Simulation summary

Compound	Case	Method	Remark	log10 of the one-way (forward) rate per site in s⁻¹ at 250 °C, with no reverse reaction
bare TiN(100)	reaction Mn(EtCp)2 → Mn(EtCp)* + EtCp* (Mn(EtCp)2 = bis(ethylcyclopentadienyl)manganese), 1.16 nm² cell, gas at 10 Pa	transition-state theory on optB88-vdW//r2SCAN+rVV10	r2SCAN+rVV10 missed its lab check on sticking probabilities; a higher saddle may lie on the way; a lower path may exist; a structure isn't fully relaxed; crowded by its periodic images; the adsorbed molecule has a nearly broken bond; the gas's spin state is unsure	4.2
bare (0001) face of cobalt	reaction HfCl4 → HfCl3* + Cl* at a full inhibitor layer of trimethoxy(propyl)silane (bound by Si(nPr)(OMe)3 → SiC6H15O3* + ½ H2; 1.4 per nm²), surface cell area 1.47 nm², p = 10 Pa	transition-state theory on r2SCAN+rVV10	not checked against measurements; a higher saddle may lie on the way; no saddle was found; the products lie above the transition state; with estimated vibrations	4.1
F-terminated amorphous HfO2 (6.7 F nm⁻²)	reaction HfCp(NMe2)3 → Hf(C5H5)(NMe2)2* + NMe2* (HfCp(NMe2)3 = (cyclopentadienyl)tris(dimethylamido)hafnium), surface cell area 1.19 nm², p = 10 Pa	transition-state theory on ωB97M-V//r2SCAN+rVV10	r2SCAN+rVV10 missed its lab check on sticking probabilities; a higher saddle may lie on the way; no saddle was found; one patch of a glass that a learned potential made; the slab has a lower form	4.1
disordered RuO2 on Ru(0001) with an OH density of 3.8 nm⁻² (ruthenium native-oxide model)	reaction Hf(MeCp)2Me2 → Hf(MeCp)2Me* + Me* (Hf(MeCp)2Me2 = dimethylbis(methylcyclopentadienyl)hafnium), surface cell area 1.57 nm², p = 10 Pa	transition-state theory on optB88-vdW//r2SCAN+rVV10	r2SCAN+rVV10 missed its lab check on sticking probabilities; its electronic state is in doubt; no saddle was found; one patch of a glass that a learned potential made	4.1